Calculated properties

With MS0, we obtain for PtNbSe<sub>4</sub> in P2/m (remark: doubtful: it includes the strain energy of another functional's geometry) an enthalpy of formation of -0.47 eV atom⁻¹.